| crystal | space group | method | calculated minimum direct energy gap [eV] |
|---|---|---|---|
| ordered Sn$_{0.8}$Ge$_{0.2}$SSe | #8 | vdW-DF3-opt1 | 0.607 |